{"compound": "O1-NiO2", "space_group": "P-3m1", "system": "Zn substituting for Ni, 16.7% Zn", "method": "optB88-vdW", "total spin moment per cell [μ_B]": 2, "maximum atom-resolved spin moment [μ_B]": 0.222}